[BEEF-vdW] VFe5Al2 [No. 166] (remark: doubtful): total magnetic moment per atom = 0.40 μB per atom